tetragonal CaZnGeS4 in I-4 | PET-OMat-S+D3(BJ) (machine-learned potential) | ΔH_f: -1.07 eV atom⁻¹